1. orthorhombic Au$_{3}$Cu$_{2}$In (010) (Cmmm, #65), 19.4 Å film: HSE06 (remark: doubtful: it includes the strain energy of another functional's geometry) surface energy 0.78 J m⁻²
2. monoclinic V$_{2}$MnPd$_{8}$ (001) (C2/m, #12), 11.7 Å film: SevenNet-l3i5 (machine-learned potential) surface energy 1.50 J m⁻²
3. orthorhombic CoPt$_{3}$Ni$_{3}$ (010) (Imm2, #44), 9.0 Å film: LDA (remark: doubtful: it includes the strain energy of another functional's geometry) surface energy 2.87 J m⁻²
4. trigonal RuCu$_{2}$Al$_{6}$ (10$\bar{1}$0) (P$\bar{3}$m1, #164), 10.5 Å film: PET-MAD-S 1.6 (machine-learned potential) surface energy 1.66 J m⁻²